We ran GGA-PBEsol on Ta2IrB2 in P4/mbm and found that its density of states within about 0.4 eV of the Fermi level is 0.480 states/eV per atom.